| Formula | Symmetry | Case | Functional | Remark | E_form [eV/atom] | lab value |
|---|---|---|---|---|---|---|
| orthorhombic IrRhGe₂ | Pmc2₁ | 1/1 superlattice | AM05 | doubtful: it includes the strain energy of another functional's geometry | -0.46 | - |
| hexagonal AgCuIn₂ | P-6m2 | - | WC | - | 0.14 | - |
| tetragonal RbBrF | I4/mmm | - | HSE06 | - | -1.88 | - |
| Ni3C | R-3c | - | PET-OMat-S (machine-learned potential) | - | 0.03 | Ni3C (hexagonal, R-3c): formation enthalpy 36 kJ/mol (298 K) |
| orthorhombic PtPdNiAl | Pmmm | - | PET-OMat-S (machine-learned potential) | - | -0.62 | - |
| rhombohedral Mo₂Ni₃Pt₃ | R-3m | 1/1 superlattice | SCAN+rVV10 | doubtful: it includes the strain energy of another functional's geometry | -0.08 | - |
| monoclinic B₄SbAsP₂ | Pm | 1/1 superlattice | RPA@r2SCAN | - | -0.14 | - |
| Cr4In | I4/m | - | PET-OMat-S (machine-learned potential) | not the ground state | 0.30 | - |
| orthorhombic PdSn | Pnma | - | optB88-vdW | doubtful: it includes the strain energy of another functional's geometry | -0.51 | - |
| orthorhombic La₂Co₂Si₃Ge₃ | Pmm2 | 1/1 superlattice | r²SCAN | - | -0.60 | - |
| triclinic Sn₃Pb₃SeSTe₄ | P1 | 2/2 superlattice | BEEF-vdW | - | -0.41 | - |
| tetragonal In₄P₂AsSb | I-4 | - | LDA | doubtful: it includes the strain energy of another functional's geometry | -0.17 | - |
| Ag2SnAsSe2S2 | P1 | 1 + 1 superlattice | optB88-vdW | doubtful: it includes the strain energy of another functional's geometry | -0.24 | - |
| Co2TeSeS2 | P21 | 2 + 2 superlattice | BEEF-vdW | doubtful: the cells may be in different spin or electronic states, so their differences needn't come from the stated change | -0.22 | - |
| monoclinic CaAu₂Sn₂ | C2/m | - | r2SCAN+D3(BJ) | - | -0.51 | - |
| PbZnSe₂ | - | ultrathin sheet | MACE-MPA-0 (machine-learned potential) | doubtful: it includes the strain energy of another functional's geometry | -0.45 | - |
| monoclinic Co₂CuPtNi₂Si₆ | Pm | 1/1 superlattice | r²SCAN | - | -0.26 | - |
| hexagonal HfTi₆In | P-6m2 | - | HSE06 | doubtful: it includes the strain energy of another functional's geometry | -0.01 | - |
| orthorhombic CdHgAs₂P₂ | C222 | 2/2 superlattice | HSE06 | doubtful: it includes the strain energy of another functional's geometry | -0.05 | - |
| monoclinic TaTiMn₄B₂ | C2/m | 2/2 superlattice | PBEsol | - | -0.54 | - |
| Ba2Mg4Au2ZnCd | P4mm | 2 + 2 superlattice | HSE06 | - | -0.39 | - |
| φ-AgIn₂ | - | - | r²SCAN | - | -0.04 | - |
| triclinic Zn₂SiGeP₂Sb₂ | P1 | 3/3 superlattice | r²SCAN | - | -0.15 | - |
| tetragonal PtNi₄ | I4/m | - | r²SCAN | - | -0.07 | - |